Computed values

crystal, symmetry, functional, remark, energy of mixing from NaNO3 and LiNO3 in the R-3c structure [meV/atom]
ordered Na0.5Li0.5NO3, R-3, AM05, doubtful: it includes the strain energy of another functional's geometry, 1.681